Computed values

compound; space group; method; remark; highest Γ-point phonon frequency [cm^-1]
Sc5GaN6; #12; PET-OMat-S (machine-learned potential); without LO-TO splitting; 649
Li6CuZn; #187; PET-OMAD-S (machine-learned potential); without LO-TO splitting; 431